DFT results

Q: What does r2SCAN with HSE06 band edges give for Cu vacancy in CuGaSeS (I212121) (in the growth that favours it most)?
A: The defect formation energy ΔH_D,q (q = 0, E_F = E_V) is 0.56 eV and the defect formation energy ΔH_D,q (q = -1, E_F = E_V) is 0.62 eV.

Q: What does r2SCAN+rVV10 give for HfTeSe (#12)?
A: The ΔE_f is -1.26 eV per atom.

Q: What does r2SCAN with HSE06 band edges give for C_O in monoclinic ZrO2 (lattice site 4e (0.43, 0.17, 0.66), growth environment where the defect forms most readily) (remark: further charges may be stable)?
A: The defect formation energy ΔH_D,q (q = +4, E_F = E_V) is -6.79 eV, the defect formation energy ΔH_D,q (q = +3, E_F = E_V) is -4.40 eV, the defect formation energy ΔH_D,q (q = +2, E_F = E_V) is -1.40 eV, the defect formation energy ΔH_D,q (q = +1, E_F = E_V) is 1.50 eV, the defect formation energy ΔH_D,q (q = 0, E_F = E_V) is 4.66 eV and the defect formation energy ΔH_D,q (q = -1, E_F = E_V) is 7.62 eV.

Task: estimate the r2SCAN result for a (110) slab of TiW3 (#123) (2 W termination above TiW).
Answer: WF 4.18 eV